Calculated properties

* As2Cu3Fr3 in R-3m: HSE calculated largest gap near E_F 1.844 eV, calculated electronic gap between occupied and empty levels 1.844 eV